Computed values

half-Heusler TiPtGe (F-43m), (110) surface, 12.5 Å film by optB88-vdW → E_vac − E_CBM 4.41 eV
Mn4Al11 (P-1), Ge substituting for Al (site 3 of 6), 1 in 22 by PBEsol → length of lattice vector a 4.990 Å, cell length b 5.001 Å, cell parameter along the c axis 8.696 Å, average distance from the dopant site to its 12 nearest neighbors 2.696 Å, per-atom volume change ΔV/V0 -0.116 %
Cu2Sb-type MnAlGe(100) slab (#129), 3.8 Å film by PBE → mean density of states in a window of roughly ±0.2 eV centred on EF 0.785 states/eV per atom, near-EF spin polarization -41.57 %, maximum local spin moment 2.924 μB
Ti2AlSi3(010) slab (#38), 5.4 Å film by PBE → mean density of states in a window of roughly ±0.2 eV centred on EF 0.952 states/eV per atom
Sb2S3 (#62), two-dimensional structure, 1 layer by SevenNet-0+D3(BJ) (machine-learned potential) → E_form -0.26 eV per atom
PtNiGe2, (010) film, about 11 Å thick (on the ordered crystal's own axes), with Al for the outermost Ge by PBE → average nearest-neighbor distance ⟨dNN⟩ 2.435 Å, thickness between the outermost atoms 9.883 Å, distance from a substituent to the closest unsubstituted atom of the slab 2.387 Å
SnSi3(010) slab (#42), 9.6 Å film, hydrogen-capped by PBEsol → surface energy referenced to the bulk and molecular H2 0.307 J/m^2
α-Ge by PBEsol → length of lattice vector a 5.687 Å, density ρ 5.247 g/cc, average nearest-neighbor distance ⟨dNN⟩ 2.462 Å, minimum pair distance r_min (H atoms omitted) 2.462 Å; vs experiment: a = 5.657 Å (single crystal, p-type, net acceptors 3e16 cm-3), density 5.32 g/cm³ (fcc, 293 K)
ZrMoN2 (P-6m2) by r²SCAN → E_form -1.00 eV per atom
orthorhombic PdSn by r²SCAN → mean density of states in a window of roughly ±0.2 eV centred on EF 0.226 states/eV per atom
t-Te, point defect H(i)⁰, 27-atom cell, from the pure elements by PBE → defect formation energy 0.93 eV
YAs, (001)-cut slab, about 12 Å thick by r²SCAN → mean density of states in a window of roughly ±0.2 eV centred on EF 0.047 states/eV per atom